DFT results

1. hydroxylated monoclinic HfO2(-111), with 2.3 terminal OH and 2.3 bridging OH per nm², surface O atom (bonded to 3 Hf, and to Hf of the adsorbate; 1.1 Å below the adsorbate-free surface's top heavy atom) beside intact adsorbed Hf(NEtMe)4, coverage 0.76 per nm²: PBEsol ΔSCF on r2SCAN+rVV10 geometries (remark: its lab check passed, but had no case like this) core-level O 1s binding energy (from the vacuum level of the adsorbate-free surface, calibrated to one measured line) 535.22 eV, core-level O 1s binding-energy shift (relative to the substrate's own line) -0.13 eV
2. diamond-cubic Ge (Fd-3m), Hf on Ge's site, neutral, Hf relaxed off the site, like an interstitial beside a vacancy: HSE06 (partly with r2SCAN force constants) + T-matrix and Boltzmann transport (remark: the same calculation in r2SCAN missed its lab check; rough, as it's largely extrapolated to long waves; rough, as its electronic state depends on the k-points) lattice thermal conductivity at 300 K (1e21 defects/cm³) 5.14 W/(m K)
3. α-cristobalite SiO2(101) with 4.9 single silanols per nm², reaction O-AlBr2* + H → O-AlBr* + HBr (ligand's removal by a hydrogen atom; following O-H* + AlBr3 → O-AlBr2* + HBr; the grafted Al is bonded to one O and one OH of the surface), 1.63 nm² cell: rev-vdW-DF2//r2SCAN+rVV10 (remark: not checked against measurements) reaction energy (from the separated reactants to the separated products) 0.63 eV, reaction energy (from the separated reactants to the adsorbed products, before desorption) 0.30 eV, desorption energy of the gaseous product 0.33 eV
4. O-covered Mo(110) (0.50 ML, threefold sites, 2×1), Mo atom (in Cl3MoO; bonded to O and 3 Cl, and to 2 O of the surface) of reacted MoOCl4 (split into Cl3MoO (on Mo and O) and Cl (on Mo)), adsorbate coverage of 0.89 per nm²: RPBE ΔSCF on r2SCAN+rVV10 geometries (remark: not checked against measurements; other products may be lower; less sure for a transition metal in a compound) core-level Mo 3d5/2 binding-energy shift (relative to Mo bonded to O and 4 Cl in gaseous MoOCl4, after adding the adsorbate-free surface's work function) -5.31 eV